Relaxed structures from a DFT study of a Ge vacancy near the interface of SiO2 on Si0.5Ge0.5(001) strained to Si

They can include metastable forms and reference structures, such as a clean host or a free molecule. Learned potentials proposed many of the starting structures, and made any amorphous part.

A periodic cell (Ge43H6O69Si89, charge -4), relaxed in r2SCAN:
207
Lattice="10.8886 0 0 0 10.8886 0 0.5626 0.159 30.5215" pbc="T T T"
O 2.904 8.176 0.106
O 8.418 2.692 0.223
Si 1.738 7.111 0.621
Si 1.372 1.271 0.736
Si 4.443 4.171 0.662
Si 3.963 9.334 0.658
Si 7.327 1.574 0.781
Si 7.551 7.39 0.807
Si 9.181 9.136 0.796
Si 9.469 3.796 0.881
Si 2.845 5.417 1.893
Si 8.355 5.513 2.026
Ge 0.191 8.259 1.996
Ge 5.657 8.265 1.966
Si 2.851 10.893 2.025
Ge 5.774 2.83 2.075
Si 8.318 10.854 2.145
Ge 0.127 2.635 2.2
Ge 4.256 6.79 3.345
Ge 4.271 1.403 3.383
Si 1.582 4.083 3.411
Si 7.08 4.183 3.516
Ge 9.766 6.806 3.458
Si 1.55 9.57 3.471
Si 6.934 9.573 3.507
Ge 9.653 1.29 3.616
Si 2.946 2.783 4.807
Si 2.935 8.201 4.79
Si 8.361 8.22 4.807
Ge 5.593 0.026 4.91
Si 8.361 2.795 4.913
Ge 0.221 5.396 4.882
Ge 5.621 5.47 4.88
Ge 0.214 10.838 4.97
Ge 1.614 6.835 6.248
Ge 1.644 1.4 6.281
Ge 7.01 1.419 6.314
Si 4.247 4.103 6.263
Si 9.714 4.086 6.322
Ge 7.052 6.873 6.28
Si 4.222 9.526 6.279
Si 9.653 9.522 6.293
Ge 0.207 2.73 7.706
Ge 5.617 2.805 7.71
Si 2.924 5.44 7.669
Si 8.343 5.428 7.687
Ge 0.196 8.216 7.659
Ge 5.677 8.272 7.713
Si 2.951 10.889 7.708
Si 8.343 10.874 7.698
Ge 4.339 1.333 9.15
Ge 9.642 1.399 9.125
Si 7.094 4.043 9.116
Si 1.599 4.091 9.068
Ge 4.278 6.822 9.08
Ge 9.686 6.846 9.065
Si 1.584 9.546 9.078
Si 6.972 9.67 9.182
Ge 11.073 5.424 10.428
Si 2.938 2.743 10.467
Ge 5.661 5.386 10.476
Si 8.328 8.237 10.468
Si 2.977 8.264 10.483
Ge 11.057 10.85 10.495
Si 8.2 2.591 10.62
Ge 5.97 0.386 10.752
Si 9.667 4.081 11.764
Ge 1.688 6.724 11.799
Si 4.327 9.723 11.77
Ge 1.569 1.376 11.882
Si 4.353 3.967 11.895
Ge 7.027 6.819 11.887
Si 9.701 9.474 11.92
Ge 10.967 2.722 13.224
Si 3.004 5.336 13.233
Ge 11.087 8.014 13.176
Ge 5.606 8.304 13.172
Ge 5.806 2.576 13.27
Si 8.316 5.351 13.268
Si 2.908 10.864 13.287
Ge 8.604 1.926 13.611
Si 8.882 10.51 13.884
Si 1.487 9.434 14.543
Si 1.586 4.028 14.57
Ge 4.232 6.915 14.59
Ge 4.213 1.401 14.739
Si 6.853 4.192 14.746
Ge 9.627 6.754 14.691
Si 6.944 9.463 14.748
Si 10.601 10.497 15.568
Si 8.242 2.718 15.889
Ge 11.125 5.368 15.989
Si 2.767 8.152 15.998
O 11.14 1.055 16.145
Si 2.937 2.852 16.135
Ge 5.647 5.7 16.113
Si 8.164 8.052 16.135
Ge 5.587 10.87 16.157
Si 9.941 3.696 17.148
Si 4.114 4.479 17.325
Si 9.33 9.631 17.316
Si 7.298 1.149 17.352
Si 1.777 6.506 17.367
Si 3.96 9.592 17.368
Si 0.482 1.944 17.471
O 2.079 2.258 17.462
Ge 6.819 7.072 17.818
O 2.943 5.489 17.945
O 8.375 10.879 17.856
H 3.037 10.523 18.088
H 9.522 4.142 18.487
O 4.97 3.888 18.613
O 6.831 1.953 18.728
O 1.042 7.122 18.705
O 9.957 8.937 18.695
O 11.024 1.112 18.857
Si 5.312 8.532 18.896
Si 6.288 3.336 19.354
Si 10.575 7.62 19.406
O 7.49 4.421 19.527
O 9.515 6.388 19.501
Si 7.927 5.995 19.663
O 5.926 9.802 19.797
O 4.706 7.523 20.082
Si 10.852 1.194 20.446
O 5.799 3.017 20.866
O 11.001 8.09 20.915
O 9.291 1.177 20.952
O 0.659 2.555 20.983
O 0.648 10.753 21.113
O 7.706 6.328 21.278
Si 5.617 10.364 21.271
O 4.584 0.718 21.356
O 3.213 2.925 21.511
Si 4.67 2.29 21.73
Si 4.536 7.642 21.674
O 1.545 4.933 21.839
Si 10.903 9.428 21.801
O 7.003 10.902 21.9
Si 1.704 3.301 21.951
O 3.001 7.254 22.027
Si 8.575 0.263 22.088
O 4.937 9.154 22.133
O 9.332 9.72 22.112
O 5.464 6.619 22.52
Si 6.978 6.084 22.691
Si 2.259 6.038 22.784
O 6.973 4.515 23.133
O 0.777 9.179 23.209
O 5.157 2.507 23.27
O 8.751 0.981 23.528
O 1.358 2.787 23.452
O 3.379 5.205 23.607
O 1.232 6.665 23.864
O 7.653 6.925 23.913
Si 6.169 3.473 24.084
H 1.812 3.183 24.202
Si 0.626 8.075 24.376
O 9.966 7.825 24.691
O 7.172 2.536 24.939
Si 8.107 1.213 24.983
O 5.307 4.357 25.133
Si 3.889 5.119 25.127
Si 8.577 7.224 25.204
O 7.238 10.788 25.417
O 1.352 8.595 25.708
O 2.735 4.223 25.829
O 4.052 6.593 25.763
O 9.34 1.491 25.992
O 8.819 5.834 26.013
O 7.947 8.346 26.198
O 5.442 8.854 26.201
H 2.805 10.577 26.275
Si 6.895 9.562 26.437
O 0.793 2.687 26.679
Si 4.544 7.669 26.879
Si 2.119 9.425 26.872
Si 10.176 2.25 27.149
Si 2.065 3.575 27.148
O 9.393 3.636 27.486
Si 9.026 5.223 27.506
O 3.232 8.397 27.491
O 3.176 2.64 27.848
O 5.344 4.171 27.898
O 6.94 10.196 27.924
O 5.409 6.842 27.973
O 1.064 9.959 27.97
O 1.656 4.788 28.112
O 5.43 1.47 28.242
O 10.241 6.055 28.203
O 10.346 1.179 28.347
O 7.633 5.413 28.289
Si 4.632 2.846 28.535
Si 6.05 5.476 28.59
Si 6.201 0.258 29.026
Si 0.627 5.559 29.102
Si 11.068 10.784 29.065
O 9.987 9.78 29.72
O 1.459 6.752 29.791
O 5.135 10.237 29.824
H 7.82 7.299 29.893
O 7.296 0.959 29.967
O 4.513 3.16 30.107
O 10.94 4.49 30.139
O 5.786 5.417 30.181
O 1.104 0.402 30.266
H 2.527 2.388 30.325

A periodic cell (Ge43H6O69Si89, charge -4), relaxed in r2SCAN:
207
Lattice="10.8886 0 0 0 10.8886 0 0.5626 0.159 30.5215" pbc="T T T"
O 2.895 8.174 0.097
O 8.414 2.682 0.225
Si 1.732 7.117 0.635
Si 4.431 4.164 0.666
Si 3.95 9.327 0.668
Si 1.377 1.283 0.752
Si 7.322 1.576 0.801
Si 7.549 7.396 0.827
Si 9.16 9.145 0.789
Si 9.459 3.781 0.904
Si 2.822 5.402 1.883
Si 8.339 5.499 2.022
Ge 0.165 8.268 1.989
Ge 5.645 8.261 1.971
Si 2.837 10.883 2.03
Ge 5.765 2.835 2.08
Si 8.298 10.834 2.143
Ge 0.108 2.608 2.217
Ge 4.236 6.775 3.337
Ge 4.254 1.404 3.38
Si 1.571 4.064 3.402
Si 7.08 4.172 3.515
Ge 9.745 6.806 3.45
Si 1.537 9.556 3.468
Si 6.925 9.555 3.51
Ge 9.626 1.265 3.633
Si 2.929 2.777 4.807
Si 2.918 8.187 4.77
Si 8.348 8.214 4.805
Si 8.348 2.796 4.906
Ge 0.208 5.384 4.862
Ge 5.609 5.444 4.872
Ge 5.575 10.899 4.894
Ge 0.201 10.809 4.978
Ge 1.612 6.81 6.234
Ge 1.629 1.382 6.28
Ge 7.009 1.396 6.289
Si 4.239 4.079 6.269
Si 9.706 4.079 6.308
Ge 7.044 6.844 6.269
Si 4.203 9.513 6.26
Si 9.652 9.481 6.308
Ge 0.198 2.734 7.694
Ge 5.621 2.769 7.695
Si 2.905 5.411 7.66
Si 8.349 5.423 7.677
Ge 0.192 8.164 7.668
Ge 5.637 8.232 7.677
Si 2.925 10.85 7.701
Si 8.335 10.86 7.68
Ge 4.295 1.343 9.127
Ge 9.68 1.339 9.111
Si 1.59 4.07 9.075
Si 7.031 4.084 9.091
Ge 4.248 6.803 9.067
Ge 9.69 6.796 9.106
Si 1.55 9.527 9.075
Si 7.015 9.558 9.12
Si 2.912 2.725 10.475
Si 8.356 2.763 10.514
Ge 11.061 5.35 10.487
Ge 5.641 5.415 10.491
Si 2.911 8.209 10.46
Si 8.367 8.229 10.5
Ge 11.068 10.823 10.53
Ge 5.739 10.93 10.612
Ge 1.608 6.739 11.834
Ge 1.53 1.42 11.907
Si 4.261 4.047 11.872
Si 9.729 4.015 11.946
Ge 7.035 6.821 11.897
Si 4.226 9.577 11.866
Si 9.626 9.563 11.982
Ge 7.22 1.392 12.139
Ge 11.014 8.071 13.178
Ge 5.646 8.289 13.235
Si 2.921 5.36 13.266
Si 8.335 5.37 13.289
Si 2.86 10.878 13.281
Ge 10.802 2.452 13.432
Ge 5.612 2.784 13.374
Si 8.777 0.137 13.743
Si 1.499 3.969 14.521
Si 1.415 9.478 14.536
Ge 4.231 6.897 14.604
Ge 9.637 6.769 14.724
Si 7.017 9.598 14.677
Ge 4.185 1.362 14.767
Si 7.008 4.123 14.783
Si 10.526 10.667 15.477
Si 8.377 2.507 15.735
Ge 11.102 5.324 15.998
Si 2.731 8.177 15.973
Si 2.914 2.901 16.104
Ge 5.7 5.659 16.086
Si 8.179 8.136 16.086
O 0.381 1.066 16.172
Ge 5.617 10.882 16.169
Si 9.874 3.652 17.128
Si 4.13 4.493 17.298
Si 1.768 6.507 17.334
Si 3.939 9.613 17.339
Si 9.337 9.709 17.268
Si 7.324 1.212 17.353
Si 0.514 1.988 17.494
O 2.109 2.337 17.474
Ge 6.825 7.113 17.75
O 2.978 5.531 17.893
O 8.365 10.906 17.879
H 3.024 10.558 18.051
H 9.484 4.124 18.471
O 4.952 3.88 18.591
O 10.026 8.986 18.607
O 6.843 1.982 18.746
O 1.053 7.117 18.684
O 11.07 1.14 18.87
Si 5.289 8.539 18.86
Si 6.283 3.369 19.342
O 9.505 6.453 19.448
Si 10.59 7.665 19.354
O 7.462 4.482 19.486
Si 7.925 6.045 19.629
O 5.921 9.806 19.748
O 4.717 7.522 20.054
Si 10.869 1.219 20.456
O 9.304 1.194 20.946
O 5.794 3.079 20.859
O 11.009 8.131 20.865
O 0.66 2.583 21.001
O 0.664 10.78 21.124
Si 5.625 10.383 21.221
O 4.611 0.751 21.305
O 7.716 6.358 21.251
O 3.217 2.933 21.522
Si 4.545 7.659 21.649
Si 4.684 2.315 21.717
O 1.56 4.951 21.842
Si 10.913 9.445 21.785
O 7.015 10.903 21.851
Si 1.713 3.321 21.966
O 3.015 7.264 22.012
Si 8.58 0.27 22.07
O 4.931 9.181 22.084
O 9.34 9.73 22.091
O 5.484 6.655 22.503
Si 6.996 6.111 22.673
Si 2.279 6.054 22.785
O 6.978 4.541 23.118
O 0.781 9.177 23.19
O 5.184 2.512 23.255
O 8.737 0.975 23.516
O 1.364 2.813 23.466
O 3.398 5.222 23.608
O 1.253 6.681 23.865
O 7.68 6.941 23.896
Si 6.185 3.491 24.072
H 1.815 3.204 24.22
Si 0.639 8.089 24.373
O 9.984 7.832 24.701
O 7.193 2.559 24.925
Si 8.112 1.225 24.977
O 5.316 4.362 25.127
Si 3.902 5.13 25.132
Si 8.587 7.239 25.204
O 7.234 10.812 25.431
O 1.375 8.627 25.691
O 2.745 4.245 25.841
O 4.072 6.605 25.762
O 9.355 1.501 25.972
O 8.815 5.852 26.021
O 7.953 8.368 26.187
O 5.449 8.866 26.214
H 2.834 10.593 26.287
Si 6.9 9.579 26.447
O 0.798 2.705 26.669
Si 4.552 7.677 26.887
Si 2.134 9.442 26.871
Si 10.182 2.261 27.137
Si 2.067 3.587 27.155
O 9.39 3.642 27.474
Si 9.023 5.228 27.512
O 3.234 8.4 27.491
O 3.174 2.645 27.852
O 5.342 4.171 27.901
O 6.946 10.2 27.94
O 5.41 6.844 27.982
O 1.07 9.973 27.959
O 1.649 4.787 28.131
O 5.423 1.461 28.241
O 10.237 6.051 28.219
O 10.351 1.19 28.333
O 7.628 5.411 28.294
Si 4.633 2.842 28.536
Si 6.046 5.475 28.599
Si 6.197 0.259 29.041
Si 0.62 5.555 29.125
Si 11.081 10.802 29.058
O 10.006 9.802 29.722
O 1.449 6.752 29.81
O 5.131 10.235 29.84
H 7.791 7.289 29.921
O 7.277 0.976 29.985
O 4.526 3.146 30.11
O 1.133 0.438 30.238
O 10.933 4.489 30.166
O 5.774 5.414 30.189
H 2.537 2.438 30.384

A periodic cell (Ge43H6O69Si89, charge -4), relaxed in r2SCAN:
207
Lattice="10.8886 0 0 0 10.8886 0 0.5626 0.159 30.5215" pbc="T T T"
O 2.892 8.172 0.101
O 8.411 2.678 0.23
Si 1.728 7.113 0.639
Si 4.426 4.161 0.67
Si 3.947 9.324 0.673
Si 1.371 1.279 0.757
Si 7.319 1.572 0.806
Si 7.544 7.392 0.832
Si 9.156 9.141 0.792
Si 9.455 3.778 0.909
Si 2.818 5.399 1.887
Si 8.336 5.496 2.027
Ge 0.161 8.264 1.993
Ge 5.64 8.257 1.977
Si 2.834 10.88 2.034
Ge 5.761 2.832 2.084
Si 8.295 10.83 2.147
Ge 0.105 2.606 2.222
Ge 4.232 6.772 3.343
Ge 4.25 1.402 3.385
Si 1.567 4.062 3.408
Si 7.075 4.17 3.52
Ge 9.741 6.804 3.455
Si 1.533 9.554 3.471
Si 6.921 9.553 3.515
Ge 9.621 1.264 3.637
Si 2.925 2.775 4.812
Si 2.915 8.186 4.775
Si 8.345 8.213 4.811
Si 8.345 2.795 4.911
Ge 0.205 5.383 4.867
Ge 5.605 5.442 4.878
Ge 5.572 10.898 4.9
Ge 0.197 10.808 4.982
Ge 1.608 6.809 6.239
Ge 1.625 1.381 6.285
Ge 7.006 1.395 6.295
Si 4.236 4.077 6.274
Si 9.702 4.078 6.313
Ge 7.04 6.844 6.273
Si 4.199 9.512 6.265
Si 9.649 9.48 6.313
Ge 0.194 2.733 7.699
Ge 5.617 2.768 7.701
Si 2.903 5.41 7.664
Si 8.346 5.425 7.682
Ge 0.189 8.163 7.674
Ge 5.635 8.232 7.682
Si 2.921 10.849 7.706
Si 8.332 10.859 7.685
Ge 4.291 1.341 9.132
Ge 9.676 1.339 9.117
Si 1.587 4.07 9.079
Si 7.028 4.086 9.094
Ge 4.245 6.803 9.072
Ge 9.686 6.798 9.113
Si 1.547 9.528 9.081
Si 7.013 9.557 9.126
Si 2.908 2.724 10.479
Si 8.35 2.763 10.517
Ge 5.639 5.416 10.496
Ge 11.059 5.351 10.491
Si 2.908 8.209 10.466
Si 8.369 8.235 10.51
Ge 11.062 10.821 10.536
Ge 5.736 10.931 10.617
Ge 1.604 6.741 11.839
Ge 1.527 1.416 11.91
Si 4.256 4.048 11.874
Si 9.727 4.014 11.947
Ge 7.034 6.822 11.901
Si 4.226 9.576 11.872
Si 9.616 9.576 11.999
Ge 7.216 1.391 12.143
Ge 11.007 8.074 13.18
Ge 5.651 8.292 13.242
Si 2.919 5.361 13.27
Si 8.333 5.369 13.291
Si 2.857 10.875 13.287
Ge 10.802 2.453 13.432
Ge 5.603 2.783 13.374
Si 8.785 0.172 13.774
Si 1.497 3.969 14.525
Si 1.42 9.467 14.543
Ge 4.239 6.891 14.609
Ge 9.634 6.768 14.727
Si 7.022 9.606 14.682
Ge 4.182 1.359 14.773
Si 7.005 4.115 14.78
Si 10.537 10.653 15.492
Si 8.367 2.481 15.716
Ge 11.097 5.321 16.001
Si 2.734 8.165 15.977
Si 2.912 2.901 16.108
Ge 5.706 5.651 16.095
Si 8.179 8.136 16.088
O 0.389 1.06 16.179
Ge 5.609 10.873 16.176
Si 9.864 3.636 17.109
Si 4.13 4.488 17.304
Si 1.766 6.499 17.34
Si 3.932 9.604 17.346
Si 9.339 9.702 17.277
Si 7.32 1.201 17.353
Si 0.513 1.986 17.499
O 2.106 2.345 17.481
Ge 6.827 7.113 17.755
O 2.976 5.525 17.899
O 8.364 10.9 17.882
H 3.015 10.547 18.058
H 9.437 4.108 18.44
O 4.947 3.874 18.6
O 10.019 8.979 18.621
O 6.849 1.985 18.741
O 1.053 7.114 18.688
O 11.069 1.138 18.876
Si 5.287 8.535 18.865
Si 6.282 3.365 19.346
Si 10.589 7.656 19.362
O 7.456 4.481 19.495
O 9.507 6.441 19.454
Si 7.924 6.043 19.635
O 5.916 9.804 19.753
O 4.716 7.517 20.058
Si 10.868 1.213 20.462
O 5.798 3.065 20.862
O 11.009 8.122 20.873
O 9.303 1.189 20.951
O 0.661 2.577 21.007
O 0.662 10.773 21.128
Si 5.622 10.377 21.228
O 4.606 0.744 21.316
O 7.717 6.358 21.258
O 3.218 2.932 21.523
Si 4.683 2.31 21.722
Si 4.544 7.653 21.653
O 1.559 4.947 21.848
Si 10.911 9.438 21.791
O 7.013 10.898 21.856
Si 1.714 3.317 21.971
O 3.014 7.259 22.015
Si 8.578 0.265 22.074
O 4.93 9.174 22.09
O 9.338 9.724 22.095
O 5.483 6.648 22.506
Si 6.995 6.107 22.678
Si 2.278 6.05 22.79
O 6.978 4.538 23.122
O 0.777 9.173 23.197
O 5.181 2.512 23.26
O 8.737 0.969 23.521
O 1.369 2.807 23.472
O 3.397 5.217 23.612
O 1.255 6.678 23.871
O 7.676 6.939 23.902
Si 6.184 3.489 24.076
H 1.815 3.205 24.226
Si 0.638 8.085 24.38
O 9.984 7.822 24.708
O 7.192 2.555 24.927
Si 8.11 1.221 24.982
O 5.317 4.36 25.131
Si 3.901 5.127 25.136
Si 8.584 7.235 25.209
O 7.23 10.809 25.435
O 1.372 8.625 25.698
O 2.743 4.243 25.845
O 4.069 6.602 25.765
O 9.352 1.495 25.979
O 8.806 5.848 26.027
O 7.953 8.367 26.191
O 5.447 8.862 26.217
H 2.834 10.588 26.296
Si 6.898 9.576 26.451
O 0.795 2.702 26.671
Si 4.551 7.673 26.891
Si 2.134 9.437 26.879
Si 10.181 2.257 27.141
Si 2.066 3.583 27.159
O 9.388 3.638 27.478
Si 9.02 5.223 27.517
O 3.234 8.395 27.497
O 3.173 2.639 27.852
O 5.341 4.167 27.906
O 6.943 10.197 27.944
O 5.412 6.839 27.983
O 1.072 9.968 27.969
O 1.648 4.78 28.138
O 5.421 1.457 28.247
O 10.237 6.047 28.219
O 10.353 1.187 28.338
O 7.628 5.404 28.305
Si 4.63 2.838 28.54
Si 6.045 5.471 28.604
Si 6.194 0.255 29.046
Si 0.617 5.551 29.129
Si 11.077 10.797 29.065
O 9.999 9.796 29.724
O 1.446 6.748 29.813
O 5.129 10.231 29.844
H 7.785 7.288 29.927
O 7.275 0.97 29.99
O 4.518 3.144 30.114
O 10.925 4.488 30.169
O 5.768 5.411 30.193
O 1.122 0.429 30.253
H 2.528 2.429 30.381

A periodic cell (Ge43H6O69Si89, charge -4), relaxed in r2SCAN:
207
Lattice="10.8886 0 0 0 10.8886 0 0.5626 0.159 30.5215" pbc="T T T"
O 2.891 8.176 0.096
O 8.41 2.684 0.223
Si 1.727 7.117 0.633
Si 4.426 4.164 0.667
Si 3.946 9.328 0.667
Si 1.371 1.282 0.752
Si 7.317 1.577 0.799
Si 7.543 7.396 0.825
Si 9.156 9.145 0.786
Si 9.457 3.782 0.9
Si 2.817 5.403 1.882
Si 8.337 5.501 2.019
Ge 0.161 8.269 1.987
Ge 5.639 8.261 1.97
Si 2.834 10.884 2.029
Ge 5.762 2.836 2.081
Si 8.294 10.835 2.14
Ge 0.103 2.61 2.217
Ge 4.231 6.777 3.337
Ge 4.25 1.406 3.381
Si 1.565 4.067 3.402
Ge 9.74 6.81 3.449
Si 7.076 4.176 3.514
Si 1.533 9.559 3.466
Si 6.919 9.559 3.509
Ge 9.619 1.268 3.631
Si 2.924 2.78 4.806
Si 2.915 8.191 4.77
Si 8.344 8.219 4.804
Si 8.344 2.8 4.906
Ge 0.205 5.389 4.861
Ge 5.605 5.448 4.871
Ge 5.571 10.903 4.895
Ge 0.195 10.813 4.975
Ge 1.609 6.815 6.233
Ge 1.622 1.386 6.277
Ge 7.006 1.401 6.289
Si 4.236 4.082 6.267
Si 9.701 4.085 6.307
Ge 7.039 6.85 6.266
Si 4.199 9.517 6.26
Si 9.649 9.485 6.307
Ge 0.191 2.738 7.692
Ge 5.617 2.774 7.695
Si 2.904 5.415 7.657
Si 8.346 5.434 7.675
Ge 0.19 8.169 7.668
Ge 5.635 8.238 7.678
Si 2.918 10.855 7.699
Si 8.332 10.865 7.679
Ge 4.289 1.346 9.124
Ge 9.674 1.344 9.112
Si 1.585 4.075 9.07
Si 7.028 4.095 9.086
Ge 4.244 6.809 9.066
Ge 9.685 6.808 9.108
Si 1.545 9.535 9.077
Si 7.014 9.562 9.123
Si 2.905 2.73 10.47
Si 8.345 2.77 10.509
Ge 5.64 5.424 10.489
Ge 11.06 5.359 10.481
Si 2.908 8.216 10.461
Si 8.376 8.251 10.511
Ge 11.055 10.823 10.534
Ge 5.735 10.937 10.609
Ge 1.6 6.751 11.832
Ge 1.53 1.415 11.9
Si 9.728 4.02 11.934
Si 4.25 4.057 11.862
Ge 7.038 6.832 11.892
Si 4.229 9.58 11.868
Si 9.603 9.604 12.014
Ge 7.213 1.397 12.136
Ge 11.001 8.086 13.171
Ge 5.663 8.304 13.238
Si 2.922 5.373 13.259
Si 8.336 5.374 13.279
Si 2.858 10.876 13.284
Ge 10.813 2.465 13.416
Ge 5.591 2.787 13.359
Si 8.794 0.237 13.812
Si 1.505 3.978 14.516
Si 1.429 9.459 14.539
Ge 4.259 6.89 14.602
Ge 9.634 6.774 14.717
Si 7.032 9.625 14.678
Ge 4.179 1.363 14.771
Si 7.006 4.108 14.756
Si 10.558 10.644 15.5
Si 8.356 2.443 15.665
Ge 11.094 5.322 15.989
Si 2.744 8.154 15.967
Si 2.912 2.908 16.105
Ge 5.721 5.643 16.093
Si 8.181 8.143 16.079
O 0.412 1.054 16.18
Ge 5.601 10.87 16.174
Si 9.852 3.617 17.055
Si 7.32 1.193 17.337
Si 4.136 4.49 17.301
Si 1.767 6.497 17.332
Si 3.926 9.599 17.344
Si 9.348 9.698 17.275
Si 0.512 1.989 17.494
O 2.1 2.369 17.483
Ge 6.834 7.117 17.75
O 2.981 5.527 17.893
O 8.369 10.9 17.871
H 3.004 10.537 18.056
H 9.354 4.091 18.359
O 4.949 3.879 18.601
O 10.01 8.973 18.628
O 6.866 2.003 18.714
O 1.056 7.119 18.68
O 11.066 1.148 18.873
Si 5.287 8.534 18.859
Si 6.288 3.368 19.34
Si 10.592 7.651 19.361
O 7.457 4.488 19.502
O 9.518 6.427 19.451
Si 7.931 6.049 19.635
O 5.914 9.804 19.748
O 4.72 7.514 20.053
Si 10.87 1.214 20.459
O 9.305 1.189 20.949
O 5.809 3.047 20.852
O 11.012 8.116 20.872
O 0.666 2.573 21.009
O 0.664 10.769 21.118
Si 5.623 10.373 21.226
O 4.605 0.738 21.32
O 7.726 6.37 21.257
O 3.226 2.934 21.511
Si 4.547 7.648 21.647
Si 4.688 2.306 21.716
O 1.562 4.944 21.844
Si 10.913 9.436 21.785
O 7.016 10.895 21.85
Si 1.723 3.315 21.967
O 3.016 7.257 22.01
Si 8.58 0.263 22.07
O 4.936 9.168 22.088
O 9.341 9.723 22.09
O 5.484 6.64 22.498
Si 7 6.11 22.673
Si 2.279 6.05 22.785
O 6.988 4.539 23.112
O 0.78 9.175 23.192
O 5.185 2.517 23.253
O 8.737 0.968 23.517
O 1.387 2.804 23.469
O 3.397 5.219 23.61
O 1.252 6.678 23.863
O 7.672 6.942 23.901
Si 6.19 3.493 24.068
H 1.837 3.201 24.221
Si 0.637 8.085 24.373
O 9.982 7.826 24.7
O 7.195 2.558 24.921
Si 8.111 1.223 24.977
O 5.325 4.369 25.122
Si 3.905 5.128 25.132
Si 8.583 7.239 25.206
O 7.229 10.812 25.43
O 1.371 8.621 25.694
O 2.754 4.234 25.84
O 4.066 6.602 25.765
O 9.352 1.497 25.974
O 8.807 5.852 26.024
O 7.955 8.372 26.189
O 5.448 8.863 26.212
H 2.828 10.59 26.284
Si 6.897 9.579 26.447
O 0.795 2.705 26.665
Si 4.55 7.676 26.887
Si 2.131 9.44 26.871
Si 10.18 2.261 27.136
Si 2.064 3.586 27.153
O 9.388 3.642 27.473
Si 9.017 5.227 27.513
O 3.233 8.401 27.492
O 3.164 2.644 27.86
O 5.331 4.172 27.902
O 6.941 10.202 27.939
O 5.409 6.844 27.981
O 1.069 9.972 27.96
O 1.642 4.793 28.119
O 5.416 1.462 28.24
O 10.229 6.053 28.221
O 10.351 1.191 28.333
O 7.623 5.403 28.298
Si 4.625 2.841 28.538
Si 6.04 5.473 28.6
Si 6.191 0.261 29.04
Si 0.615 5.556 29.122
Si 11.078 10.801 29.059
O 10 9.801 29.718
O 1.446 6.751 29.808
O 5.128 10.236 29.839
H 7.783 7.293 29.919
O 7.271 0.979 29.982
O 4.522 3.144 30.113
O 1.125 0.433 30.244
O 10.932 4.486 30.161
O 5.767 5.414 30.189
H 2.527 2.436 30.381
